First-principles data

Within LDA, tetragonal BaMg2Au2 (I4/mmm) (+0.75% uniaxial strain parallel to [001]) is found to have an average DOS within approximately ±0.2 eV of the Fermi level of 0.460 states/eV per atom, an E_strained − E_unstrained of 0.235 meV per atom and an axial stress under uniaxial loading (tensile positive) of 0.439 GPa.

tetragonal Ti2Ni4AlGa (P4/mmm) was studied in HSE06 (remark: doubtful: it relaxed to a cell whose proportions differ from the given one's by over 8%), where its formation energy per atom equals -0.45 eV per atom.